First-principles data

| Formula | Space group | Theory | Result |
|---|---|---|---|
| C11H11ClO3 | P21, #4 | r²SCAN+rVV10 | second-order elastic constant C11 13.4 GPa; second-order elastic constant C12 8.0 GPa; second-order elastic constant C13 7.1 GPa; second-order elastic constant C22 15.9 GPa; second-order elastic constant C23 7.1 GPa; second-order elastic constant C33 28.6 GPa |
| Ti5Ru6Zn | Immm | DFT-r2SCAN | cell volume per atom 14.2 Å^3/atom |